Simulation summary

## amorphous InGaZnO4 (cooled at 270 K/ps), Zn atom (bonded to 4 O at 1.91 to 2.00 Å), defect-free, quenched sample 6
r2SCAN meta-GGA results
remark: such values missed their lab check; a learned potential made the glass
⁶⁷Zn quadrupolar coupling constant C_Q: -21.6 MHz
asymmetry parameter of the nuclear quadrupole interaction: 0.54

## clean NiSi(010) slab (Miller indices referred to the Pnma cell with b shortest), surface Si atom (bonded to 4 Ni and Si, and to W of the adsorbate; 0.2 Å above the adsorbate-free surface's top heavy atom) beside reacted WOCl4 (split into Cl3OW (on Ni and Si) and Cl (on Si)), 0.89 nm⁻² coverage
PBEsol ΔSCF on r2SCAN+rVV10 geometries results
remark: its lab check passed, but had no case like this; the thin slab distorts; the surface is metastable, as it has a lower form; other products may be lower
binding energy of the Si 2p3/2 photoemission line (zero at the Fermi level, calibrated using one measured line): 99.02 eV
ΔBE(Si 2p3/2) vs. the substrate peak: -0.74 eV

## CH₃Br(a) → CH₃(a) + Br(a) on the Mo(110) facet
RPBE//rev-vdW-DF2 results
forward activation barrier from the adsorbed reactant: 0.46 eV
transition-state energy relative to the gas-phase reactant: 0.23 eV

## amorphous Si₃N₄ with surface densities of 4.3 NH₂ and 4.3 NH per nm², reaction Ru(PhEt)(Et-chd) → Ru(PhEt)* + Et-chd (Ru(PhEt)(Et-chd) = (1-ethyl-1,4-cyclohexadiene)(ethylbenzene)ruthenium) at a full inhibitor layer of acetylacetone (enol) (bound by Hacac + NH2* → C5H7O2* + NH3; 3.4 per nm²), surface cell area 1.16 nm², p = 10 Pa
transition-state theory on HSE06-D3(BJ)//r2SCAN+rVV10 results
remark: not checked against measurements; crowded by its periodic images; from a constrained structure, not a true saddle; its edge-sharing tetrahedra may be unusually reactive; one patch of a glass that a learned potential made; the final products' energy is unknown; the slab has a lower form; with estimated vibrations
log10 of the net rate per site in s⁻¹ at 150 °C, ignoring competing reactions: -57.2
log10 of the net rate per site in s⁻¹ at 250 °C, ignoring competing reactions: -46.1
log10 of the net rate per site in s⁻¹ at 350 °C, ignoring competing reactions: -38.6

## an isolated pair of neutral Na and La atoms, lowest electronic state found, relative to the separate atoms
scalar-relativistic LDA results
remark: not checked against measurements
interaction energy ΔE_int at 0.2 Å: 10756.3 eV
interaction energy ΔE_int at 0.25 Å: 6622.6 eV
interaction energy ΔE_int at 0.3 Å: 4393.1 eV
interaction energy ΔE_int at 0.35 Å: 3028.0 eV
interaction energy ΔE_int at 0.4 Å: 2125.4 eV
interaction energy ΔE_int at 0.45 Å: 1530.2 eV

## pristine Ir(111), Ge atom (in GeH3; bonded to 3 H, and to Ir of the surface) of the adsorbed product of the step GeH4 → GeH3* + H*, 0.98 nm⁻² coverage
r2SCAN+rVV10 results
remark: the product may have lower forms
smallest bonded Ge–H distance: 1.53 Å
longest Ge-H bond distance: 1.54 Å
bond length between adsorbate Ge and surface Ir: 2.47 Å
vertical distance above the highest heavy atom of the adsorbate-free surface: 2.5 Å

## monoclinic ZrO₂ with a (102) twin boundary
DFT (PBEsol) results
remark: from thin grains and few k-points, so it can be tenths of an eV off
highest occupied state energy referenced to the bulk valence-band maximum: -0.05 eV
lowest empty level referenced to the bulk CBM: 0.15 eV

## the aqueous cleavage of the Si-Si bond of Si(SiH3)3-SiH3 (a cluster model of silicon) by water, 3 further explicit waters, in pure water, direct path with no adduct
ωB97M-V/C-PCM//B3LYP-D4 results
remark: this method missed its lab check; in ωB97M-V/SMD it lies below a neighboring minimum, so is no barrier from that side
Gibbs free energy of TS2 (2 H transfers) relative to the separated reactants at 25 °C: 151.5 kJ mol⁻¹

## Ge-doped t-Hf₀.₅Zr₀.₅O₂ (P42/nmc, 9.38% Ge on cation sites), fully relaxed, single Zr₁₅Hf₁₄Ge₃O₆₄ SQS
r2SCAN meta-GGA results
remark: the same calculation in r2SCAN+rVV10 missed its lab check
energy referenced to the polar Pca21 structure: -15.6 meV per formula unit

## hexagonal Lu₈Te (P-62m), r2SCAN-relaxed structure
r2SCAN + Boltzmann transport with a constant relaxation time results
remark: this method missed its lab check on Hall coefficients for a constant mean free path; a component's sign depends on the scattering that is assumed; so anisotropic that a polycrystal's value can lie far from the mean
weak-field ordinary Hall coefficient at 295 K with the magnetic field along the a axis: -4.08 ×10⁻¹⁰ m³/C
low-field ordinary Hall coefficient RH at 295 K for B ∥ c: -40.0 ×10⁻¹⁰ m³/C
ordinary RH at 295 K (low-field limit, directional average, negative if electron-like): -16.0 ×10⁻¹⁰ m³/C

## single Mg atom on freestanding 1H-WSe₂ monolayer with an Se divacancy formed by removing the top and bottom Se atoms of one column
HSE06+rVV10 on r2SCAN+rVV10 geometries results
remark: not checked against measurements
energy barrier for passing through the monolayer from the landing site: 2.46 eV

## Σ5 (001) twist grain boundary in fcc Ag
r2SCAN meta-GGA results
shortest Ag-Ag distance: 2.70 Å

## rutile SnO₂ (P4₂/mnm), N at an interstitial site
G0W0 from r2SCAN + r2SCAN relaxation energies results
remark: a lower state may be missing; a charge may not be stable; the host's gap may be too narrow; not converged with the cell's size; not checked against measurements
(+2/+1) CTL above the VBM: 1.30 eV
(+1/0) CTL above the VBM: 1.61 eV

## La,Nb-codoped polar orthorhombic HfO₂ (Pca2₁) with 6.25% La and 6.25% Nb on the cation sites, zero pressure, single Hf₂₈La₂Nb₂O₆₄ SQS realization, uniform (no nucleation or domain walls) switching via Pbcm with through-plane O displacement past the cations
HSE06 on r2SCAN+rVV10 geometries results
calculated energy gap (at the transition state): 4.64 eV

## the reaction AlCl2F* → AlClF* + Cl* on Al-terminated γ-TiAl(110)
r2SCAN+rVV10//rev-vdW-DF2 results
remark: this method puts whole depositions too far uphill; the slab's lower magnetic state isn't used
ΔEr (each adsorbed species calculated separately): 0.32 eV

## beta-Ga₂O₃, Fe at the Ga position, gallium site having 6 oxygen neighbours, mean distance 2.00 Å, excess of spin-up over spin-down worth 4 μB at charge +1 and 5 μB at charge 0
HSE06 hybrid DFT results
remark: the spin is unsure
(+1/0) CTL above the VBM: 0.65 eV
(+1/0) CTL below the CBM: 3.56 eV

## monoclinic HfO₂(010) film with W(110) top and bottom electrodes and 5.6 × 10¹⁴ cm⁻² of extra oxygen, O atom (bonded to 2 Hf at 2.00 to 2.06 Å and 1 W at 2.01 Å; 1.9 Å into the monoclinic HfO2(010) from the electrode's outer plane) in a stack
r2SCAN ΔSCF results
remark: atoms' shifts narrowly missed their lab check; one small model of the interface; the shift's zero is unsure by a few tenths of an eV
O 1s peak shift towards higher binding energy from the average position in monoclinic HfO₂(010) at 3 to 5.5 Å from the metal surface: -0.65 eV

## (101) face of alpha-cristobalite SiO₂ carrying 4.9 hydroxyls per square nanometre as single silanols, O atom (in C4H11OSi; bonded to C and Si; accepting 2 H bonds from O) of the adsorbed product of the step O-H* + SiMe3(OEt) → O-SiMe2(OEt)* + CH4, 0.61 nm⁻² coverage
HSE06 ΔSCF on r2SCAN+rVV10 geometries results
remark: not checked against measurements; the product may have lower forms
core-level O 1s binding-energy shift (relative to O bonded to C and Si in gaseous SiMe3(OEt)): 1.00 eV

## a-InGaO (In:Ga = 1:2), Ga atom (neighbours O at 1.85, 1.86 and 1.86 Å; H at 1.53 Å; nearest metal Ga at 2.94 Å; 1.53 Å from the defect) at interstitial H (charge -1; as H on metal; nearest metals Ga at 1.5 Å, Ga at 2.1 Å, In at 2.8 Å, Ga at 2.8 Å and In at 2.9 Å)
HSE06 ΔSCF on r2SCAN geometries results
remark: not checked against measurements; a learned potential made the glass; usually not the lowest form at this charge; without the cell's charged background, about 0.2 eV higher per unit of positive charge
EB(Ga 2p) − ⟨EB(Ga 2p, defect-free film)⟩: -0.43 eV

## the gas-phase reaction RhCp(CO)(N2) → RhCp(N2) + CO
ωB97M(2)//PBE0-D3(BJ) results
remark: not checked against measurements
bond dissociation enthalpy at 298 K: 232.5 kJ mol⁻¹

## lone Ta adatom on the Ru(0001)-(1×1)-H surface with H at the fcc sites
r2SCAN+rVV10 results
remark: this method missed its lab check on metal adatoms; one such structure, met by chance
E_ads (free-atom reference) after it has entered or rearranged the surface: -6.652 eV

## the reaction Co(iPr-amd)2(g) + AlH(CH3)2(g) → CoAl(s) + 2 CH3CN(g) + 5 C2H4(g) + 2 HCN(g) + 5/2 H2(g) + 2 CH4(g), iPr-amd: N,N'-diisopropylacetamidinate
r2SCAN+rVV10//rev-vdW-DF2 results
remark: this method missed its lab check, putting depositions too far uphill
reaction energy (electronic): 8.31 eV
ΔrG at 200 °C, pi = 1 bar for every gas: -1.03 eV
ΔrG at 300 °C, pi = 1 bar for every gas: -2.72 eV
ΔrG at 400 °C, pi = 1 bar for every gas: -4.40 eV

## bismuth atom replacing sulfur in a free-standing 1T-HfS₂ monolayer
r2SCAN+rVV10 results
remark: such values missed their lab check
(0/-1) CTL above the VBM: 1.39 eV
(0/-1) CTL below the CBM: 0.23 eV
vacuum-referenced (0/-1) charge transition level: -5.32 eV

## gas-phase oxidative-addition reaction [Ir(acac)(CO)₂] + NH₃ → [IrH(acac)(NH₂)(CO)₂], acac: acetylacetonate
ωB97X-D3(BJ) results
remark: the path may end in a higher isomer of the product
ΔS of reaction at 1 bar and 298 K: -143.4 J/(mol K)
ΔZPE of reaction: 1.2 kJ mol⁻¹